| crystal | space group | system | theory | remark | result |
|---|---|---|---|---|---|
| (101) surface of α-cristobalite SiO₂ with Si-CH₃ groups at a coverage of 4.9 nm⁻² | - | F atom (bonded to C of the surface) of reacted ClF3 (split into ClF (with no bond to the surface), CH3F (with CH3 from the slab, with no bond to the surface) and F (on Si)), coverage 0.61 per nm² | r2SCAN+rVV10 | other products may be lower | bond length F-C (to the surface) 1.39 Å; height above the adsorbate-free surface's top heavy atom 1.2 Å |
| reaction NbH3Cp2(g) + Si2Cl6(g) + 5/2 H2(g) → NbSi2(s) + 2 CpH(g) + 6 HCl(g) | - | - | r2SCAN+rVV10//rev-vdW-DF2 | this method missed its lab check, putting depositions too far uphill | electronic reaction energy 4.36 eV; reaction free energy with each gas at 1 bar (200 °C) 1.83 eV; reaction free energy with each gas at 1 bar (300 °C) 1.30 eV; reaction free energy with each gas at 1 bar (400 °C) 0.77 eV |
| an isolated pair of neutral Ru and Rh atoms | - | lowest electronic state found, positive if the Rh end is positive | scalar-relativistic r2SCAN | - | dipole moment (0.3 Å apart) -0.04 D; dipole moment (0.35 Å apart) -1.00 D; dipole moment (0.4 Å apart) -0.42 D; dipole moment (0.45 Å apart) -0.55 D; dipole moment (0.5 Å apart) -0.90 D; dipole moment (0.6 Å apart) 0.29 D |
| non-crystalline In–Ga–Zn oxide with [In]:[Ga]:[Zn] = 1:1:4 | - | Zn atom (bonded to 4 O; 3.98 Å from the defect) at an O vacancy holding two H (charge 0; as two H on metals; the missing O was bonded to 2 Ga and 1 Zn; nearest metals Zn at 1.9 Å, Ga at 1.9 Å, Ga at 2.1 Å, Ga at 3.0 Å and Ga at 3.1 Å) | DFT-r2SCAN | such values missed their lab check; a learned potential made the glass; includes a lasting rearrangement of the glass; the sign means little, as η is near 1 | quadrupole coupling C_Q of ⁶⁷Zn -11.3 MHz; field-gradient asymmetry η 0.91 |
| a-InGaZnO₄ containing one V_O (cooling rate = 3 K/ps) | - | 168-atom sample no. 2, Fermi level at the conduction band minimum, against ½O2 | DD-PBE0 | a learned potential made the glass; not checked against measurements; corrected for the glass's own relaxation | lowest formation energy plus long-range migration barrier (charge +2) 4.78 eV |
| Si(100)-(2×1), with one NH2 and one H on each dimer, and every NH2 on the same side of the row | - | band of the wag of NH2 bonded to Si (mixed with the Si-N stretch of NH2 bonded to Si; 2 modes per cell) at the reacting site after the step N-H* + HfCl4 → N-HfCl3* + HCl, 1.2 nm² cell | rev-vdW-DF2 | the product may have lower forms | harmonic wavenumber (intensity-weighted mean) 483 cm-1 |
| gaseous Ru(OMe) | - | name: methoxoruthenium | ωB97M-V//ωB97X-D3(BJ) | a ground state's spin is unsure; not a one-electron transition, so may not be a spectrum's first strong band | change in the anion's energy on relaxing from the neutral's geometry -0.17 eV |
| α-alumina | R3̄c | Fe in an interstitial position, charge 0, spin 1, about S6 symmetry, nucleus: Al with 6 O at 1.85 to 1.98 Å, 2.79 Å from the atom with the most spin, mean of 6 alike | r2SCAN on HSE06 geometries | - | quadrupole coupling eQVzz/h of ²⁷Al 1.76 MHz; net spin on the atom (in its Voronoi cell) -0.003 electrons |
| clean Cu(111) | - | reaction C6H9* + H2 → hexyne + H* at a full inhibitor layer of 3-hexyne (bound by hexyne → C6H9* + ½ H2; 2.7 per nm²), 1.48 nm² cell, gas at 10 Pa | transition-state theory on optB88-vdW//r2SCAN+rVV10 | r2SCAN+rVV10 missed its lab check on layers' densities and losses; a higher saddle may lie on the way | Arrhenius activation energy of the reaction from the adsorbed state (250 °C) 0.80 eV; log10 of the rate constant of the reaction from the adsorbed state in s⁻¹ (250 °C) 3.9; log10 of the reverse rate constant in s⁻¹ (250 °C) -1.4; log10 of the reaction probability per collision (250 °C) -9.6 |
| As2Se3 | C2/m | interstitial H, with the pure elements as reservoirs | r2SCAN+rVV10 with HSE06 band edges | a lower state may be missing; not checked against measurements | formation energy with Fermi level in mid gap 0.55 eV; most stable charge with Fermi level in mid gap 1 e |
| gaseous V(OiPr) | - | name: isopropoxovanadium | binary-encounter-Bethe (BEB) theory on Hartree-Fock orbitals with an ωB97M-V threshold | not checked against measurements; Hartree-Fock's electronic state may differ from DFT's | total electron-impact ionization cross section at 50 eV 12.6 Å²; total electron-impact ionization cross section at 70 eV 13.4 Å²; total electron-impact ionization cross section at 100 eV 13.1 Å²; total electron-impact ionization cross section at 200 eV 10.6 Å²; total electron-impact ionization cross section at 500 eV 6.39 Å²; total electron-impact ionization cross section at 1000 eV 3.92 Å² |
| beta-silicon nitride | - | Ag-on-Si substitution, in its lowest form at each charge | DD-r2SCAN | not checked against measurements | lowest principal value of the elastic dipole (positive if it expands the crystal) (charge -3, Fermi level at the valence band top) 18.5 eV; middle principal value of the elastic dipole (positive if it expands the crystal) (charge -3, Fermi level at the valence band top) 32.5 eV; highest principal value of the elastic dipole (positive if it expands the crystal) (charge -3, Fermi level at the valence band top) 33.2 eV |
| the gas-phase ion-pair formation e⁻ + Al(MeCp)Me2 → AlMe2⁺ + MeCp⁻ + e⁻ | - | - | r2SCAN-D4//ωB97X-D3(BJ) | not checked against measurements | thermochemical threshold energy at 0 K 7.91 eV |
| N_O in amorphous In-Ga-Zn-O (In:Ga:Zn = 2:1:2) | - | at an O site originally bonded to Ga at 1.80 Å, Zn at 1.96 Å, In at 2.10 Å | HISS | a learned potential made the glass; not checked against measurements, and a related check on crystals missed; one site in one model | transition level below conduction band (+1/-1) 1.23 eV; transition level above valence band (+1/-1) 1.94 eV |
| HfF₄(100) surface | - | reaction Hf* + 4 F* + Sn(acac)2(g) → Hf vacancy + HfF3(acac)(g) + SnF(acac)(g) at a top Hf atom (originally bonded to 6 F), 1.52 nm² cell | rev-vdW-DF2//r2SCAN+rVV10 | r2SCAN+rVV10 missed its lab check on which materials etch | overall reaction energy per atom removed 2.25 eV |
| InMgLi₂ | Fm3̄m | - | DFT-HSE06 | not checked against measurements | Fermi surface area summed over both spins 26.4 Å⁻²; mean Fermi velocity 11.5 ×10⁵ m/s; density of states at the Fermi level 0.269 states/(eV atom) |
| vapor-phase SeO₂(OH)₂ splitting into neutral SeO₂(OH) and OH fragments | - | - | ωB97M-V//ωB97X-D3(BJ) | not checked against measurements | bond dissociation energy at 0 K 2.79 eV |
| surface dissociation step CHNH* + * → CNH* + H* on Al/Co-terminated CoAl(110) | - | - | harmonic transition-state theory on RPBE//rev-vdW-DF2 | - | log10 of the forward rate constant in s⁻¹ (200 °C) 3.4; log10 of the forward rate constant in s⁻¹ (300 °C) 5.2; log10 of the forward rate constant in s⁻¹ (400 °C) 6.4; log10 of the backward rate constant in s⁻¹ (300 °C, per site at unit coverages) 2.2 |
| elementary step COH* → OH* + C* on Mo₃Si(110) with Si termination | - | - | optB88-vdW//rev-vdW-DF2 | not checked against measurements | reaction energy (each species adsorbed separately) -0.47 eV |
| individual Ti atom on a free-standing 1H-WS₂ membrane with a defect cut from its upper face by removing one W and three S atoms bonded to it | - | where it lands from below | r2SCAN+rVV10 | this method missed its lab check | height above the sheet's mid-plane -0.19 Å |
| amorphous In-Ga-Zn oxide (In:Ga:Zn = 10:1:1) | - | In atom (with a share of the trapped electrons; neighbours O at 2.03, 2.15, 2.16 and 2.29 Å; nearest metal In at 3.01 Å; 1.93 Å from the defect) at an O vacancy (charge 0; the missing O was bonded to 4 In; nearest metals In at 1.9 Å, In at 2.1 Å, In at 2.3 Å, In at 2.3 Å and In at 3.4 Å) | DFT-r2SCAN | not checked against measurements; a learned potential made the glass; with the core hole its sign may differ | initial-state In 1s binding-energy shift (relative to its element's mean in the defect-free film) 0.20 eV; initial-state In 1s binding-energy shift (relative to the same atom without the defect) 0.24 eV |
| reaction 3/2 Zn(C2H5)2(g) + RuOF4(g) → Ru(s) + 3/2 ZnF2(g) + 1/2 CF2O(g) + 5/2 C2H6(g) + 1/2 CO(g) | - | - | ωB97M(2) with measured sublimation enthalpies | the same calculation in ωB97M-V missed its lab check | reaction enthalpy at 298 K -6.39 eV |
| NiAl | Pm-3m | in uniaxial strain normal to (111), lateral lattice held | RPBE | past the first instability in r2SCAN | true tensile stress (at 33% tensile strain) 23.2 GPa; true tensile stress (at 36% tensile strain) 22.9 GPa |
| gas-phase dissociation Ge(allyl)Me3⁺ → GeMe3⁺ + allyl | - | - | ωB97M-V//ωB97X-D3(BJ) | not checked against measurements | dissociation energy at 0 K 1.07 eV |
| a free-standing (001) film of 2 cation layers cut from polar orthorhombic (Pca21) Hf0.5Zr0.5O2 | - | polar axis c, Hf and Zr in alternate planes, 1×2 cell, with 1 × (O²⁻ added on the positive face and O²⁻ taken off on the negative face) per 53 Å² cell, faces named by its polarization as cut | r2SCAN+rVV10 | not checked against measurements; the film left that phase as it relaxed, and what it became depends on the search | mean bond length of O bound to 2 cations (at the polarization's positive face) 1.96 Å; mean Bader charge of O bound to 2 cations (at the polarization's positive face) -1.21 e; mean bond length of O bound to 4 cations (at the polarization's positive face) 2.21 Å; mean Bader charge of O bound to 4 cations (at the polarization's positive face) -1.37 e |
| gaseous NEt2 | - | name: diethylaminyl radical | ωB97X-D3(BJ) | - | Hirshfeld charge on each CH3 group 0.01 e; Hirshfeld charge on each CH2 group 0.06 e; Hirshfeld charge on the N atom -0.15 e; Hirshfeld spin population on each CH3 group 0.01; Hirshfeld spin population on each CH2 group 0.12; Hirshfeld spin population on the N atom 0.75 |
| SiO₂/Si(110) stack | - | O atom (bonded to 1 H at 1.00 Å and 2 Si at 1.74 Å; bonded to the added H; 2.6 Å into the amorphous SiO2 from the interface) at interstitial H (charge +1; 3.0 Å into the amorphous SiO2 from the interface) in a stack | HSE06 ΔSCF | atoms' shifts narrowly missed their lab check; one small model of the interface | core-level O 1s binding-energy shift (relative to the mean line inside the amorphous SiO2 without the defect) 3.21 eV |
| interstitial H in amorphous In-Ga-Zn oxide (In:Ga:Zn = 1:3:6) | - | - | HSE06 (relaxed in HSE06) | a learned potential made the glass; not checked against measurements; the RPA puts such levels lower in energy; some of its traps are shallow in r2SCAN, and may ionise in a larger cell | standard deviation over sites of the transition level (+1/-1) 0.21 eV; standard deviation over sites of the transition level (+1/-1, after any downhill hop at each charge) 0.21 eV |
| surface dissociation step AlFI₃* + * → AlI₃* + F* on Al/Ir-terminated IrAl(110) | - | - | harmonic transition-state theory on RPBE//rev-vdW-DF2 | the barrier may be far too high, as the path may not begin at the reactant's lowest pose; only an estimate, as no saddle converged | log10 of the backward rate constant in s⁻¹ (300 °C, per site at unit coverages) 2.2 |
| gas-phase dissociation Si(NMe2)3(OEt) → Si(NMe2)2(OEt) + NMe2 | - | - | r2SCAN-D4//ωB97X-D3(BJ) | not checked against measurements | bond dissociation energy at 0 K 3.88 eV |
| Hf₀.₅Zr₀.₅O₂:(In,Nb) in the polar Pca2₁ phase, on 12.5% and 12.5% of cation sites respectively | - | stress-free, one quasi-random Hf12Zr12In4Nb4O64 cell, single domain, axis 1 the long one and 3 along the polarization as counted from fluorite | DFT-PBEsol | not checked against measurements | piezoelectric constant e33 -1.68 C/m²; piezoelectric constant e31 -2.50 C/m²; piezoelectric constant e32 -1.79 C/m²; piezoelectric constant e15 -0.39 C/m²; piezoelectric constant e24 0.73 C/m² |
| amorphous oxide of indium, gallium and zinc, metal atomic ratio 4:1:1 | - | - | DFT-HSE06 | a learned potential made the glass | share of the highest filled state on In 4 %; share of the highest filled state on Ga 0 %; share of the highest filled state on Zn 7 %; share of the highest filled state on O 88 % |